Simulation summary

Within DFT (r2SCAN), tetragonal MgMnPt2 [I4/mmm, No. 139] is found to have a states at the Fermi level per eV per atom of its element (Mn 3d) of 0.13 and a states at the Fermi level per eV per atom of its element (Pt 5d) of 0.084.
Ti4AuIn [Cmmm] was studied in DFT (r2SCAN), where its states at the Fermi level per eV per atom of its element (Ti 3d) equals 0.78, its states at the Fermi level per eV per atom of its element (Au 5d) equals 0.077, its states at the Fermi level per eV per atom of its element (In 5s) equals 0.014 and its states at the Fermi level per eV per atom of its element (In 5p) equals 0.34.
Within DFT (r2SCAN), tetragonal ordered SrRh2Sb0.5As1.5 [P-4m2, No. 115] is found to have a states at the Fermi level per eV per atom of its element (Sr 4d) of 0.34, a states at the Fermi level per eV per atom of its element (Rh 4d) of 0.63, a states at the Fermi level per eV per atom of its element (Sb 5s) of 0.075, a states at the Fermi level per eV per atom of its element (Sb 5p) of 0.37, a states at the Fermi level per eV per atom of its element (As 4s) of 0.052 and a states at the Fermi level per eV per atom of its element (As 4p) of 0.36.
Within DFT (r2SCAN), AuInSn [Pnma] is found to have a states at the Fermi level per eV per atom of its element (Au 5d) of 0.078, a states at the Fermi level per eV per atom of its element (In 5s) of 0.086, a states at the Fermi level per eV per atom of its element (In 5p) of 0.26, a states at the Fermi level per eV per atom of its element (Sn 5s) of 0.090 and a states at the Fermi level per eV per atom of its element (Sn 5p) of 0.32.
Ca2PdIn8 [P4/mmm] was studied in DFT (r2SCAN), where its states at the Fermi level per eV per atom of its element (Ca 3d) equals 0.37, its states at the Fermi level per eV per atom of its element (Pd 4d) equals 0.18, its states at the Fermi level per eV per atom of its element (In 5s) equals 0.088 and its states at the Fermi level per eV per atom of its element (In 5p) equals 0.32.
tetragonal NbPd5As [P4/mmm, No. 123] was studied in DFT (r2SCAN), where its states at the Fermi level per eV per atom of its element (Nb 4d) equals 1.96, its states at the Fermi level per eV per atom of its element (Pd 4d) equals 0.30, its states at the Fermi level per eV per atom of its element (As 4s) equals 0.098 and its states at the Fermi level per eV per atom of its element (As 4p) equals 0.42.
Within DFT (r2SCAN), tetragonal Tm2Fe3Si5 [P4/mnc, No. 128] is found to have a states at the Fermi level per eV per atom of its element (Tm 5d) of 0.25, a states at the Fermi level per eV per atom of its element (Fe 3d) of 0.58 and a states at the Fermi level per eV per atom of its element (Si 3p) of 0.10.
Within DFT (r2SCAN), tetragonal CuAg2 [I4/mmm, No. 139] is found to have a states at the Fermi level per eV per atom of its element (Cu 3d) of 0.088 and a states at the Fermi level per eV per atom of its element (Ag 4d) of 0.041.
Within DFT (r2SCAN), trigonal TiTaP2 [P-3m1, No. 164] is found to have a states at the Fermi level per eV per atom of its element (Ti 3d) of 1.37, a states at the Fermi level per eV per atom of its element (Ta 5d) of 0.96 and a states at the Fermi level per eV per atom of its element (P 3p) of 0.073.
tetragonal TiNb2Rh9 [P4/mmm, No. 123] was studied in DFT (r2SCAN), where its states at the Fermi level per eV per atom of its element (Ti 3d) equals 0.35, its states at the Fermi level per eV per atom of its element (Nb 4d) equals 0.30 and its states at the Fermi level per eV per atom of its element (Rh 4d) equals 0.51.
tetragonal NbNi8RhAl2 [P4/mmm, No. 123] was studied in DFT (r2SCAN), where its states at the Fermi level per eV per atom of its element (Nb 4d) equals 0.24, its states at the Fermi level per eV per atom of its element (Ni 3d) equals 0.81, its states at the Fermi level per eV per atom of its element (Rh 4d) equals 0.40 and its states at the Fermi level per eV per atom of its element (Al 3p) equals 0.086.
tetragonal Nb5Pd4P4 [I4/m, No. 87] was studied in DFT (r2SCAN), where its states at the Fermi level per eV per atom of its element (Nb 4d) equals 0.70, its states at the Fermi level per eV per atom of its element (Pd 4d) equals 0.25 and its states at the Fermi level per eV per atom of its element (P 3p) equals 0.10.
Within DFT (r2SCAN), cubic RhPdSi [F-43m, No. 216] is found to have a states at the Fermi level per eV per atom of its element (Rh 4d) of 0.56, a states at the Fermi level per eV per atom of its element (Pd 4d) of 0.24 and a states at the Fermi level per eV per atom of its element (Si 3p) of 0.21.
Within DFT (r2SCAN), orthorhombic Mg2Zr3Ag2 [Cmmm, No. 65] is found to have a states at the Fermi level per eV per atom of its element (Zr 4d) of 0.86 and a states at the Fermi level per eV per atom of its element (Ag 4d) of 0.033.
Within DFT (r2SCAN), monoclinic Sc3SbSe2 [C2/c, No. 15] is found to have a states at the Fermi level per eV per atom of its element (Sc 3d) of 0.90, a states at the Fermi level per eV per atom of its element (Sb 5s) of 0.005, a states at the Fermi level per eV per atom of its element (Sb 5p) of 0.11 and a states at the Fermi level per eV per atom of its element (Se 4p) of 0.053.
rhombohedral MgIn3Ga3 [R-3, No. 148] was studied in DFT (r2SCAN), where its states at the Fermi level per eV per atom of its element (In 5s) equals 0.13, its states at the Fermi level per eV per atom of its element (In 5p) equals 0.28, its states at the Fermi level per eV per atom of its element (Ga 4s) equals 0.12 and its states at the Fermi level per eV per atom of its element (Ga 4p) equals 0.29.
Within DFT (r2SCAN), orthorhombic Ru3Ir5 [Pmm2, No. 25] is found to have a states at the Fermi level per eV per atom of its element (Ru 4d) of 0.90 and a states at the Fermi level per eV per atom of its element (Ir 5d) of 0.87.
rhombohedral Rh10BP4 [R-3m, No. 166] was studied in DFT (r2SCAN), where its states at the Fermi level per eV per atom of its element (Rh 4d) equals 0.46, its states at the Fermi level per eV per atom of its element (B 2p) equals 0.14 and its states at the Fermi level per eV per atom of its element (P 3p) equals 0.14.
Within DFT (r2SCAN), rhombohedral RhCu [R-3m, No. 166] is found to have a states at the Fermi level per eV per atom of its element (Rh 4d) of 1.71 and a states at the Fermi level per eV per atom of its element (Cu 3d) of 0.38.
triclinic Pr7C3Br10 [P-1, No. 2] was studied in r2SCAN+rVV10, where its states at the Fermi level per eV per atom of its element (Pr 5d) equals 0.34, its states at the Fermi level per eV per atom of its element (C 2p) equals 0.006 and its states at the Fermi level per eV per atom of its element (Br 4p) equals 0.024.
Within DFT (r2SCAN), Mg6Rh5Sn [Immm] is found to have a states at the Fermi level per eV per atom of its element (Rh 4d) of 0.30, a states at the Fermi level per eV per atom of its element (Sn 5s) of 0.069 and a states at the Fermi level per eV per atom of its element (Sn 5p) of 0.42.
monoclinic La6RuPt2 [P21/c, No. 14] was studied in DFT (r2SCAN), where its states at the Fermi level per eV per atom of its element (La 5d) equals 1.07, its states at the Fermi level per eV per atom of its element (La 4f) equals 0.099, its states at the Fermi level per eV per atom of its element (Ru 4d) equals 0.28 and its states at the Fermi level per eV per atom of its element (Pt 5d) equals 0.12.
hexagonal Mg4IrPdIn2 [P-6m2, No. 187] was studied in DFT (r2SCAN), where its states at the Fermi level per eV per atom of its element (Ir 5d) equals 0.57, its states at the Fermi level per eV per atom of its element (Pd 4d) equals 0.18, its states at the Fermi level per eV per atom of its element (In 5s) equals 0.067 and its states at the Fermi level per eV per atom of its element (In 5p) equals 0.80.
orthorhombic Sr2Au3Zn2 [Cmcm, No. 63] was studied in DFT (r2SCAN), where its states at the Fermi level per eV per atom of its element (Sr 4d) equals 0.46, its states at the Fermi level per eV per atom of its element (Au 5d) equals 0.049 and its states at the Fermi level per eV per atom of its element (Zn 3d) equals 0.005.
hexagonal Ag7Au2 [P-62m, No. 189] was studied in DFT (r2SCAN), where its states at the Fermi level per eV per atom of its element (Ag 4d) equals 0.036 and its states at the Fermi level per eV per atom of its element (Au 5d) equals 0.061.
Within DFT (r2SCAN), orthorhombic TiSnSb [Fddd, No. 70] is found to have a states at the Fermi level per eV per atom of its element (Ti 3d) of 0.89, a states at the Fermi level per eV per atom of its element (Sn 5s) of 0.013, a states at the Fermi level per eV per atom of its element (Sn 5p) of 0.30, a states at the Fermi level per eV per atom of its element (Sb 5s) of 0.013 and a states at the Fermi level per eV per atom of its element (Sb 5p) of 0.28.
LaAu8Al4 [I4/mmm] was studied in DFT (r2SCAN), where its states at the Fermi level per eV per atom of its element (La 5d) equals 0.84, its states at the Fermi level per eV per atom of its element (La 4f) equals 0.070, its states at the Fermi level per eV per atom of its element (Au 5d) equals 0.11 and its states at the Fermi level per eV per atom of its element (Al 3p) equals 0.36.
Within DFT (r2SCAN), TiFeP [P-62m] is found to have a states at the Fermi level per eV per atom of its element (Ti 3d) of 0.66, a states at the Fermi level per eV per atom of its element (Fe 3d) of 0.45 and a states at the Fermi level per eV per atom of its element (P 3p) of 0.073.
Within DFT (r2SCAN), trigonal Mg7Al13 [P-3m1, No. 164] is found to have a states at the Fermi level per eV per atom of its element (Al 3p) of 0.26.
Within DFT (r2SCAN), tetragonal Pa2FePt3Si4 [P-4m2, No. 115] is found to have a states at the Fermi level per eV per atom of its element (Pa 6d) of 0.21, a states at the Fermi level per eV per atom of its element (Pa 5f) of 0.83, a states at the Fermi level per eV per atom of its element (Fe 3d) of 0.41, a states at the Fermi level per eV per atom of its element (Pt 5d) of 0.097 and a states at the Fermi level per eV per atom of its element (Si 3p) of 0.12.
rhombohedral LaPt4CuGa2 [R-3m, No. 166] was studied in DFT (r2SCAN), where its states at the Fermi level per eV per atom of its element (La 5d) equals 0.43, its states at the Fermi level per eV per atom of its element (La 4f) equals 0.081, its states at the Fermi level per eV per atom of its element (Pt 5d) equals 0.18, its states at the Fermi level per eV per atom of its element (Cu 3d) equals 0.12, its states at the Fermi level per eV per atom of its element (Ga 4s) equals 0.053 and its states at the Fermi level per eV per atom of its element (Ga 4p) equals 0.29.
Zr3NiPdAuAl3 [P-6] was studied in DFT (r2SCAN), where its states at the Fermi level per eV per atom of its element (Zr 4d) equals 0.94, its states at the Fermi level per eV per atom of its element (Ni 3d) equals 0.25, its states at the Fermi level per eV per atom of its element (Pd 4d) equals 0.21, its states at the Fermi level per eV per atom of its element (Au 5d) equals 0.11 and its states at the Fermi level per eV per atom of its element (Al 3p) equals 0.25.